Within DFT (PBEsol), cubic LiAu intermetallic (No. 221) (in the unit cell of LiHg) (remark: doubtful) is found to have a mean Fermi velocity ⟨vF⟩ of 10.86 10⁵ m/s. orthorhombic barium cadmium tin oxide Ba3CdSn4O12 (No. 25) was studied in DFT (PBEsol), where its electron effective mass equals 0.24 mₑ. Within DFT (PBEsol), YNi2Si2 (I4/mmm) (on the lattice of YPd2Si2) is found to have a DOS within ~0.2 eV of EF of 0.680 states/eV per atom, an unscreened plasma energy averaged over polarisation directions of 4.594 eV, an unscreened plasma energy in the basal plane of 4.262 eV, a Drude plasma frequency for light polarized along c of 5.195 eV, a direction-averaged resistivity scaling figure of merit (ρ0λ) of 12.07 10⁻¹⁶ Ω m² and an in-plane ρ0 × λ (⊥ c) of 13.00 10⁻¹⁶ Ω m². cubic Ca3Ga intermetallic (No. 225) (at p = 2 GPa) was studied in r2SCAN meta-GGA, where its DOS within ~0.2 eV of EF equals 0.686 states/eV per atom and its mean Fermi velocity ⟨vF⟩ equals 3.704 10⁵ m/s.